DFT results

compound  system  theory  remark  intrinsic-atomic-orbital (IAO) charge of O (ground state) [e]
HfO₂ on InGaZnO₄ (both amorphous)  O atom (bonded to 2 Zn at 1.87 to 2.12 Å, 1 Ga at 1.90 Å and 1 In at 2.29 Å; 4.5 Å from the defect's centre; 1.4 Å into the amorphous InGaZnO4 from the interface) at an O vacancy (charge +2; 2.4 Å into the amorphous InGaZnO4 from the interface) in a stack  HSE06  one small model of the interface; includes a wider rearrangement of the stack; atoms move off their sites  -1.04
HfO₂ on In₂O₃ (both amorphous)  O atom (bonded to 4 In at 2.10 to 2.17 Å; 3.0 Å from the defect's centre; 2.4 Å into the amorphous In2O3 from the interface) at an O vacancy with added N (charge -1; at the interface) in a stack  HSE06  one small model of the interface  -0.84
amorphous HfO2 on amorphous In3GaZn2O8  O atom (bonded to 1 Ga at 1.84 Å and 2 Hf at 2.07 to 2.25 Å; 2.6 Å from the defect's centre; 0.7 Å into the amorphous HfO2 from the interface) at an O vacancy (charge +2; 0.5 Å into the amorphous In3GaZn2O8 from the interface) in a stack  HSE06  one small model of the interface; includes a wider rearrangement of the stack  -0.81
Hf₀.₅Zr₀.₅O₂ on SiO₂ (both amorphous)  O atom (bonded to 1 H at 0.96 Å, 1 Si at 1.68 Å and 1 Hf at 2.24 Å; bonded to the added H; 1.6 Å into the amorphous SiO2 from the interface) at interstitial H (charge +1; 2.0 Å into the amorphous SiO2 from the interface) in a stack  HSE06  one small model of the interface  -0.78
HfO₂/SiO₂ bilayer on (001)-oriented Si₀.₅Ge₀.₅ epitaxially strained to the Si lattice  O atom (bonded to 4 Hf at 2.09 to 2.49 Å; 4.8 Å into the amorphous HfO2 from the SiO2/HfO2 interface nearest the channel's lower face) in a stack  HSE06  one small model of the interface; the alloy is an ordered stand-in  -0.81
HfO₂ on Al₂O₃ (both amorphous)  O atom (bonded to 3 Al at 1.72 to 1.83 Å; 2.3 Å from the defect's centre; 2.6 Å into the amorphous Al2O3 from the interface) at an O vacancy (charge 0; 4.2 Å into the amorphous Al2O3 from the interface) in a stack  HSE06  one small model of the interface  -0.91
HfO₂ on SiO₂ (both amorphous)  O atom (bonded to 3 Hf at 2.04 to 2.11 Å; 3.1 Å from the defect's centre; 2.1 Å into the amorphous HfO2 from the interface) at interstitial H (charge -1; 5.2 Å into the amorphous HfO2 from the interface) in a stack  HSE06  one small model of the interface; includes a wider rearrangement of the stack  -0.77